Simulation summary

Formula; Space group; Functional; Result
AuInNi3; No. 12; PBEsol; "density 11.88 g/cm³; mean distance to the nearest neighbour 2.492 Å; lattice constant a 12.39 Å; lattice constant b 4.883 Å; lattice constant c 4.631 Å; β of the conventional cell 103.2 °"
Ag2CuInSe4Ti; No. 111; HSE06; "density 5.106 g/cm³; mean distance to the nearest neighbour 2.549 Å; lattice constant a 6.424 Å; lattice constant c 5.972 Å; mean distance from Ag to its 4 nearest neighbours 2.710 Å; mean distance from Cu to its 4 nearest neighbours 2.471 Å"
GeHfTa; No. 62; r²SCAN; "density 13.25 g/cm³; mean distance to the nearest neighbour 2.676 Å; lattice constant a 6.996 Å; lattice constant b 3.633 Å; lattice constant c 8.522 Å; mean distance from Ta to its 6 nearest neighbours 2.708 Å"
Re5Ta2; No. 12; r²SCAN; "density 19.71 g/cm³; mean distance to the nearest neighbour 2.690 Å; lattice constant a 9.487 Å; lattice constant b 4.417 Å; lattice constant c 5.224 Å; β of the conventional cell 95.48 °"
CoLa4Pd; No. 10; PBEsol; "density 6.898 g/cm³; mean distance to the nearest neighbour 2.736 Å; mean distance from Pd to its 6 nearest neighbours 2.920 Å; mean distance from Co to its 6 nearest neighbours 2.750 Å"
MoNbTa7; No. 44; r²SCAN; "density 15.15 g/cm³; mean distance to the nearest neighbour 2.808 Å; lattice constant a 3.270 Å; lattice constant b 9.878 Å; lattice constant c 9.876 Å; mean distance from Mo to its 8 nearest neighbours 2.797 Å"
CrMo7W; No. 42; r²SCAN; "density 10.99 g/cm³; mean distance to the nearest neighbour 2.679 Å; lattice constant a 3.127 Å; lattice constant b 13.25 Å; lattice constant c 13.23 Å; mean distance from Mo to its 8 nearest neighbours 2.709 Å"
Nb7NiZr; No. 44; r²SCAN; "density 8.344 g/cm³; mean distance to the nearest neighbour 2.749 Å; lattice constant a 3.353 Å; lattice constant b 9.638 Å; lattice constant c 9.856 Å; mean distance from Zr to its 12 nearest neighbours 3.051 Å"
Hf12S3Te; No. 1; r²SCAN; "density 12.51 g/cm³; mean distance to the nearest neighbour 2.679 Å; lattice constant a 5.274 Å; lattice constant b 8.090 Å; lattice constant c 8.187 Å; mean distance from Te to its 9 nearest neighbours 2.875 Å"
AlCuHg2Se4; No. 31; r²SCAN; "density 6.617 g/cm³; mean distance to the nearest neighbour 2.472 Å; lattice constant a 8.197 Å; lattice constant b 7.225 Å; lattice constant c 6.844 Å; mean distance from Se to its 4 nearest neighbours 2.551 Å"
Cr2Pd3Pt3; No. 69; PBEsol; "density 14.74 g/cm³; mean distance to the nearest neighbour 2.717 Å; lattice constant a 7.682 Å; lattice constant b 7.689 Å; lattice constant c 7.693 Å; mean distance from Pt to its 12 nearest neighbours 2.718 Å"
AlGaSe3; No. 9; HSE06; "density 4.377 g/cm³; mean distance to the nearest neighbour 2.369 Å; lattice constant a 6.726 Å; lattice constant b 11.87 Å; lattice constant c 6.677 Å; β of the conventional cell 108.2 °"
Cu2GeSe3TeZn; No. 38; r²SCAN; "density 5.650 g/cm³; mean distance to the nearest neighbour 2.436 Å; lattice constant a 8.105 Å; lattice constant b 8.021 Å; lattice constant c 11.39 Å; mean distance from Zn to its 4 nearest neighbours 2.530 Å"
AlAsGa4N2P2; No. 6; r²SCAN; "density 4.601 g/cm³; mean distance to the nearest neighbour 2.115 Å; lattice constant a 6.300 Å; lattice constant b 3.627 Å; lattice constant c 15.02 Å; β of the conventional cell 98.08 °"
Ni2PtRu5; No. 8; r²SCAN; "density 12.95 g/cm³; mean distance to the nearest neighbour 2.583 Å; lattice constant a 9.226 Å; lattice constant b 5.254 Å; lattice constant c 4.610 Å; β of the conventional cell 110.2 °"
Cu2PdPt3Rh3Ti3; No. 2; r²SCAN; "density 12.50 g/cm³; mean distance to the nearest neighbour 2.624 Å; lattice constant a 5.323 Å; lattice constant b 5.417 Å; lattice constant c 6.637 Å; mean distance from Pd to its 12 nearest neighbours 2.725 Å"
MoSi2Zr2; No. 127; r²SCAN; "density 6.491 g/cm³; mean distance to the nearest neighbour 2.564 Å; lattice constant a 6.713 Å; lattice constant c 3.799 Å; mean distance from Zr to its 6 nearest neighbours 2.755 Å"
Ni5V4; No. 139; r²SCAN; "density 7.937 g/cm³; mean distance to the nearest neighbour 2.468 Å; lattice constant a 7.913 Å; lattice constant c 3.322 Å; mean distance from Ni to its 12 nearest neighbours 2.530 Å"
Be3Ge4MgP8; No. 5; HSE06; "density 3.313 g/cm³; mean distance to the nearest neighbour 2.228 Å; lattice constant a 7.472 Å; lattice constant b 10.57 Å; lattice constant c 7.484 Å; β of the conventional cell 90.07 °"
InGa5Al2N4P4; P1; r²SCAN; "density 4.573 g/cm³; mean distance to the nearest neighbour 2.083 Å; lattice constant a 6.809 Å; lattice constant b 6.832 Å; lattice constant c 7.064 Å; mean distance from In to its nearest neighbour 2.153 Å"
LiMgNaSe4Zr; No. 10; PBEsol; "density 4.474 g/cm³; mean distance to the nearest neighbour 2.729 Å; lattice constant a 6.672 Å; lattice constant b 3.874 Å; lattice constant c 7.000 Å; β of the conventional cell 108.9 °"
Ti3CoNi3Zn; Cm; PBEsol; "density 7.323 g/cm³; mean distance to the nearest neighbour 2.482 Å; mean distance from Co to its 8 nearest neighbours 2.566 Å; mean distance from Ni to its 8 nearest neighbours 2.533 Å"
AsBiCu6Te8; No. 38; r²SCAN; "density 6.343 g/cm³; mean distance to the nearest neighbour 2.581 Å; lattice constant a 8.541 Å; lattice constant b 8.568 Å; lattice constant c 12.06 Å; mean distance from As to its 4 nearest neighbours 2.733 Å"
AgAsGa2Te2; No. 119; r²SCAN; "density 5.734 g/cm³; mean distance to the nearest neighbour 2.588 Å; mean distance from Ag to its 4 nearest neighbours 2.762 Å"
C4GeSi4Sn; No. 8; r²SCAN; "density 4.474 g/cm³; mean distance to the nearest neighbour 1.961 Å; lattice constant a 17.39 Å; lattice constant b 3.251 Å; lattice constant c 4.790 Å; β of the conventional cell 105.5 °"
NP3Sc4; No. 221; r²SCAN; "density 3.470 g/cm³; mean distance to the nearest neighbour 2.579 Å; lattice constant a 5.158 Å; mean distance from N to its 6 nearest neighbours 2.579 Å; mean distance from P to its 6 nearest neighbours 2.579 Å"
CuO4Sn3; No. 107; r2SCAN+D3(BJ); "density 5.987 g/cm³; mean distance to the nearest neighbour 2.045 Å; lattice constant a 5.357 Å; lattice constant c 9.348 Å; mean distance from Sn to its 4 nearest neighbours 2.216 Å; mean distance from Cu to its 4 nearest neighbours 1.942 Å"
BaLu4O9Sr2; No. 146; HSE06; "density 7.630 g/cm³; mean distance to the nearest neighbour 2.251 Å; lattice constant a 5.924 Å; lattice constant c 24.84 Å; mean distance from Ba to its 3 nearest neighbours 2.687 Å; mean distance from Sr to its 3 nearest neighbours 2.510 Å"
BaSr2Ag3O6; C2/m; r²SCAN; "density 6.543 g/cm³; mean distance to the nearest neighbour 2.249 Å; lattice constant a 9.188 Å; lattice constant b 5.976 Å; lattice constant c 6.889 Å; β of the conventional cell 100.7 °"
V12GeAs3; Fm-3; r²SCAN; "density 7.183 g/cm³; mean distance to the nearest neighbour 2.418 Å; lattice constant a 9.436 Å; mean distance from Ge to its 12 nearest neighbours 2.643 Å; mean distance from As to its 12 nearest neighbours 2.636 Å"
Mg2Sc2RhAg3; I4/mmm; r²SCAN; "density 6.487 g/cm³; mean distance to the nearest neighbour 2.832 Å; lattice constant a 4.619 Å; lattice constant c 27.12 Å; mean distance from Sc to its 14 nearest neighbours 3.058 Å; mean distance from Mg to its 14 nearest neighbours 3.053 Å"
NiRhTa5V; No. 25; r²SCAN; "density 14.46 g/cm³; mean distance to the nearest neighbour 2.582 Å; lattice constant a 5.064 Å; lattice constant b 5.080 Å; lattice constant c 4.988 Å; mean distance from V to its 14 nearest neighbours 2.930 Å"